[r2SCAN] AuPSc4Se2 (P2/m): g(E_F) = 0.55 per eV per atom
[r2SCAN] FePtRh2 (P4/mmm): g(E_F) = 0.59 per eV per atom
[r²SCAN+rVV10] STe5Y6 (C2/m): g(E_F) = 0.17 per eV per atom
[r2SCAN] BiRh3 (Pm-3m): g(E_F) = 0.41 per eV per atom